{"formula": "Hf(NEtMe)4 adsorbed on fluorinated monoclinic HfO2(-111), with 18.3 F per nm²", "case": "associative (non-dissociative) adsorption at 0.76 nm⁻²", "xc": "RPBE-D3//r2SCAN+rVV10", "remark": "not checked against measurements; the surface is metastable, as it has a lower form; a bond of the surface opens", "adsorption energy, defined as E(adsorbate/surface) − E(surface) − E(free adsorbate) [eV]": -2.18}
{"formula": "MoOBr3 adsorbed on Si-terminated tetragonal MoSi2(112)", "xc": "rev-vdW-DF2", "remark": "this method missed its lab check; some starts fell apart, so it may be short-lived", "energy of adsorption (negative = exothermic) [eV]": -3.69, "formation energy relative to Mo(s), HBr(g), H2O(g) and H2(g) [eV]": -4.38}
{"formula": "benzaldehyde adsorbed on α-cristobalite SiO2(101) with 4.9 single silanols per nm²", "case": "associative (non-dissociative) adsorption at 0.61 nm⁻²", "xc": "RPBE-D3//r2SCAN+rVV10", "remark": "the same calculation in r2SCAN+rVV10 missed its lab check", "adsorption energy, defined as E(adsorbate/surface) − E(surface) − E(free adsorbate) [eV]": -0.74}
{"formula": "NH adsorbed on bare RuAl(110)", "case": "coverage 1.00 per nm², intact", "xc": "rev-vdW-DF2", "remark": "the same calculation in r2SCAN+rVV10 missed its lab check", "adsorption energy, defined as E(adsorbate/surface) − E(surface) − E(free adsorbate) [eV]": -5.15}
{"formula": "NH3 on GaN(0001) carrying F at a 3:4 ratio to the top Ga atoms", "case": "associative (non-dissociative) adsorption at 0.95 nm⁻²", "xc": "ωB97M-V//r2SCAN+rVV10", "remark": "not checked against measurements; the slab has an unscreened polarization field; a bond of the surface opens", "adsorption energy, defined as E(adsorbate/surface) − E(surface) − E(free adsorbate) [eV]": -2.50}
{"formula": "B2H6 adsorbed on bare MgO(100)", "case": "coverage 0.71 per nm², intact", "xc": "ωB97M-V//r2SCAN+rVV10", "remark": "not checked against measurements; at best metastable, as a reacted form is lower in r2SCAN+rVV10", "adsorption energy, defined as E(adsorbate/surface) − E(surface) − E(free adsorbate) [eV]": -0.33}
{"formula": "HCl adsorbed on amorphous Si3N4 with 4.3 NH2 and 4.3 NH per nm²", "case": "associative (non-dissociative) adsorption at 0.86 nm⁻²", "xc": "r2SCAN+rVV10", "remark": "not checked against measurements; one small patch, and a learned potential made the glass; the surface is metastable, as it has a lower form; at best metastable, as a reacted form is lower in r2SCAN+rVV10", "adsorption energy, defined as E(adsorbate/surface) − E(surface) − E(free adsorbate) [eV]": -0.24}
{"formula": "SiH2Cl2/O-terminated TiN(111), O filling the next N layer, one in three O bearing H", "case": "associative (non-dissociative) adsorption at 1.08 nm⁻²", "xc": "vdW-DF2", "remark": "not checked against measurements; an idealized termination", "adsorption energy, defined as E(adsorbate/surface) − E(surface) − E(free adsorbate) [eV]": -0.45}
{"formula": "RuO4 adsorbed on the clean RuO2(110) surface", "case": "associative (non-dissociative) adsorption at 0.85 nm⁻²", "xc": "r2SCAN+rVV10", "remark": "this method missed its lab check; the slab's magnetism is unchecked; the slab's magnetism is probably much exaggerated", "adsorption energy, defined as E(adsorbate/surface) − E(surface) − E(free adsorbate) [eV]": -2.77}
{"formula": "NH/Ru(0001), clean surface", "case": "associative (non-dissociative) adsorption at 0.99 nm⁻²", "xc": "r2SCAN+rVV10", "remark": "this method missed its lab check", "adsorption energy, defined as E(adsorbate/surface) − E(surface) − E(free adsorbate) [eV]": -5.28}
{"formula": "Zr(NEtMe)4 adsorbed on Si(100)-(2×1), with one H on each dimer atom", "case": "associative (non-dissociative) adsorption at 0.42 nm⁻²", "xc": "rev-vdW-DF2//r2SCAN+rVV10", "remark": "not checked against measurements", "adsorption energy, defined as E(adsorbate/surface) − E(surface) − E(free adsorbate) [eV]": -0.67}
{"formula": "NH2 adsorbed on bare Ir(111)", "case": "coverage 0.98 per nm², intact", "xc": "RPA@PBEsol//r2SCAN+rVV10", "adsorption energy, defined as E(adsorbate/surface) − E(surface) − E(free adsorbate) [eV]": -2.73}
{"formula": "SiH4 adsorbed on fluorinated monoclinic ZrO2(001), with 7.5 bridging F per nm²", "case": "coverage 0.93 per nm², intact", "xc": "rev-vdW-DF2//r2SCAN+rVV10", "remark": "not checked against measurements", "adsorption energy, defined as E(adsorbate/surface) − E(surface) − E(free adsorbate) [eV]": -0.34}
{"formula": "adsorbed I atom on I-precovered Rh(111), precoverage 6.0 × 10¹⁴ cm⁻²", "case": "in-plane cell area 1.01 nm²", "xc": "optB88-vdW//rev-vdW-DF2", "remark": "the same calculation in rev-vdW-DF2 missed its lab check on clean surfaces", "energy of adsorption (negative = exothermic) [eV]": -2.30, "change in E_ads with respect to the pristine surface (positive = less strongly bound) [eV]": 1.01}
{"formula": "NiCp2 adsorbed on bare Ge(100), with buckled dimers (p(2×2))", "case": "associative (non-dissociative) adsorption at 0.78 nm⁻²", "xc": "HSE06-D3//r2SCAN+rVV10", "remark": "the same calculation in r2SCAN+rVV10 missed its lab check; partly dissociated, with a bond stretched by over 18%", "adsorption energy, defined as E(adsorbate/surface) − E(surface) − E(free adsorbate) [eV]": -1.69}
{"formula": "Cr(CO)6/W(110), clean surface", "case": "associative (non-dissociative) adsorption at 0.88 nm⁻²", "xc": "r2SCAN+rVV10", "remark": "this method missed its lab check; at best metastable, as a reacted form is lower in r2SCAN+rVV10", "adsorption energy, defined as E(adsorbate/surface) − E(surface) − E(free adsorbate) [eV]": -5.05}